Computed values

[HISS] Ta2PdAl3 (P6_3/mmc), (10-10) facet, slab thickness = 8.9 Å: density of states within about 0.2 eV of the Fermi level = 0.444 states/eV per atom
[mBEEF] Fe3Ir (Fm-3m), neutral Fe-site vacancy (next to 8 Fe), Ir-rich case, periodic cell with 32 atoms (remark: doubtful: it includes the strain energy of another functional's geometry): defect formation energy = 1.63 eV
[r2SCAN] Ni3AgAl4 (R3m), (11-20) facet, slab thickness = 6.8 Å: theoretical band gap = 0.00 eV
[PBEsol] Mo2CoNi2Si4 (Imm2): volume = 13.7 Å³/atom
[rev-vdW-DF2] W3ReSe8 (Pmm2), Nb dopant on a W site (site 3 of 3), 1/6 substitution: substitution energy = -1.30 eV
[r2SCAN] Cu2CdSiSe4 (Aem2): energy of formation = -0.37 eV/atom
[HSE06] HfSeHBr, neutral Se-site vacancy in a sheet, 36-site supercell, all Δμ = 0 relative to the elemental phases: defect formation energy = 3.34 eV
[PET-MAD-S 1.6 (machine-learned potential)] Y4PtAu3 (Pmm2), Zn substituting for Au (site 1 of 3), 1 in 12: substitution energy = 1.02 eV
[HSE12s] hexagonal palladium monotelluride, Ta dopant on a Pd site, 1/16 substitution: density of states within about 0.4 eV of the Fermi level = 0.477 states/eV per atom
[r2SCAN+rVV10] NbCoSi (P4/nmm), (001) surface, 18.5 Å film: theoretical band gap = 0.00 eV
[mBEEF] RbSnBi (P6_3mc), Al dopant on a Sn site, 1/8 substitution (remark: doubtful: it includes the strain energy of another functional's geometry): substitution energy = 0.76 eV
[PBEsol] KMgTlSiTe4 (I222), P dopant on a Te site, 1/16 substitution: substitution energy = 1.64 eV
[r2SCAN] W3Mo3Al2 (Pmm2), Mn dopant on a W site (site 1 of 2), 1/12 substitution: substitution energy = 0.86 eV
[HSE06] UB2 (uranium diboride) (P6/mmm), (10-11) facet, slab thickness = 11.0 Å (remark: doubtful: it includes the strain energy of another functional's geometry): surface energy = 2.82 J/m2
[r2SCAN+rVV10] PdSe6Cl2 (P2_1/c), neutral Pd-site vacancy, 36-atom simulation cell: mean outward shift of the defect site's first shell of neighbours = -0.024 Å, largest shift of a host atom = 0.370 Å
[PBEsol] Zr4Co3Rh3Ni6 (Fmmm): mean distance from Co to its 12 nearest neighbours = 2.642 Å